Calculated properties

| formula | space group | method | remark | result |
|---|---|---|---|---|
| OsSb2O7 | P-1 | r2SCAN+rVV10 | - | D_calc 7.54 g/cc; signed distance to the hull of all other phases (positive above) 91 meV/atom; E_coh 4.71 eV atom⁻¹; N(E_F) 0.09 per eV per atom |
| WMn2Fe2Ge | Amm2 | r2SCAN+rVV10 | - | formation energy from the elements 0.03 eV atom⁻¹ |
| beta-copper pyroarsenate | - | r2SCAN+U | - | compression modulus 92 GPa |
| Bi2SiS5 | Pna2_1 | r2SCAN+rVV10 | - | net magnetic moment μ 0.00 Bohr magnetons per atom |
| Sc4CS3 | I4/mmm | r2SCAN meta-GGA | - | D_calc 3.59 g/cc; signed distance to the hull of all other phases (positive above) 75 meV/atom; N(E_F) 0.36 per eV per atom |
| CaMo4Au2 | P4mm | r2SCAN meta-GGA | the magnetic order is undecided | maximum on-site magnetic moment 0.15 Bohr magnetons; μ_0M_s 0.03 T; Fermi-level spin polarization magnitude 16 %; energetic preference for ferromagnetism over the lowest-lying alternative ordering 0.0 meV per magnetic atom |
| LaSi3As5 | P2_1 | r2SCAN+rVV10 | - | formation energy from the elements -0.45 eV atom⁻¹ |
| ScAs3Se6 | Pm | r2SCAN+rVV10 | - | volume per atom 24.8 Å³ per atom |
| Mn2PN3 | Cmc21 | r2SCAN, by a search for non-collinear orders | - | total magnetic moment allowing for noncollinear order 0.00 μB per formula unit |
| Sc2MoO5 | P2_1/c | r2SCAN meta-GGA | - | formation energy from the elements -3.15 eV atom⁻¹ |
| BaLaNbO5 | P2_1/c | r2SCAN+rVV10 | - | net magnetic moment μ 0.00 Bohr magnetons per atom |
| Zn3O2Se | Cmc2_1 | r2SCAN+rVV10 | - | D_calc 5.86 g/cc; signed distance to the hull of all other phases (positive above) 68 meV/atom; E_coh 3.56 eV atom⁻¹ |